DFT results

Formula	Space group	Case	Method	Result	measured
Sb	-	(101̄1)-oriented slab, about 11 Å thick, with Sn for the outermost Sb	PBEsol	computed energy band gap 0.00 eV	-
δ-WN	P-6m2	-	PBE	lattice parameter a 2.869 angstrom; length of lattice vector c 2.905 angstrom; density ρ 15.87 g cm⁻³; mean nearest-neighbor separation 2.203 angstrom; minimum interatomic distance 2.203 angstrom	a = 2.893, c = 2.826 Å (simple hexagonal, 298 K), density 15940 kg/m³, or 15.94 g/cm³ (hexagonal)